Simulation summary

With an NMR calculation (GIPAW in r2SCAN-L), we obtain for magnesium heptaboride (Imma) (element: B) a largest span of ¹¹B's shielding of 33.9 ppm.